{"compound": "Ge2BiSbSe5", "space_group": "No. 8", "system": "+0.5% uniaxial strain along [100]", "method": "r²SCAN", "remark": "without LO-TO splitting", "highest phonon wavenumber at q = 0 (without LO–TO splitting) [cm^-1]": 208}
{"compound": "Cs2CdO2", "space_group": "No. 139", "method": "r²SCAN", "remark": "without LO-TO splitting", "highest phonon wavenumber at q = 0 (without LO–TO splitting) [cm^-1]": 631}
{"compound": "TiIrAl5", "space_group": "No. 123", "method": "LDA", "electronic DOS in a window of about ±0.2 eV centered on the Fermi energy [states/eV per atom]": 0.438}
{"compound": "fergusonite LuNbO4", "space_group": "C2/c", "system": "+1% biaxial strain in the (001) plane", "method": "PET-MAD-S 1.6 (machine-learned potential)", "remark": "without LO-TO splitting", "highest phonon wavenumber at q = 0 (without LO–TO splitting) [cm^-1]": 754}
{"compound": "Cs4BiSb3N4", "space_group": "No. 8", "method": "PBEsol", "v_L (polycrystal) [km s⁻¹]": 2.041, "v_t (polycrystal) [km s⁻¹]": 1.133, "elastic-constant Debye temperature T_D [K]": 114.1}
{"compound": "MgAg2SnSe4", "space_group": "No. 121", "system": "+0.5% biaxial strain in the (100) plane", "method": "HSEsol", "atomic volume [Å3/atom]": 27}
{"compound": "ordered Mg0.5Hg0.5Se", "space_group": "No. 166", "method": "r²SCAN+D3(BJ)", "atomic volume [Å3/atom]": 27}
{"compound": "TaNi6Cd", "space_group": "No. 123", "method": "r²SCAN+rVV10", "atomic volume [Å3/atom]": 12}